Calculated properties

palladium ad-atom on a single freestanding sheet of 2H-phase WSe2 was studied in HSE06 (remark: such sites, shapes and spins missed their lab check), where its vertical distance of Pd above the outermost atomic plane, charge 0 equals 1.40 Å and its net Bader charge of Pd in the 0 charge state equals 0.00 e.